formula	symmetry	system	theory	remark	result
monoclinic ZnHgAs2P2	C2	C2 ordered phase, 50% dissimilar pairs	r2SCAN	-	density of states within about 0.4 eV of the Fermi level 0.056 states/eV per atom
monoclinic PtAu3Pd3Al	C2/c	-	EAM (force field)	without LO-TO splitting	highest zone-center phonon frequency 270 cm-1